According to r2SCAN+rVV10, ZrO2:Sc (Pca2₁, 6.25% cation-site substitution, 1.56% of O sites vacant for charge balance) ((001) film at 0% biaxial strain, one quasi-random Zr30Sc2O63 cell) has a mean BEC of Sc of 3.95 e, a mean BEC of Zr of 5.35 e and a mean BEC of O of -2.67 e.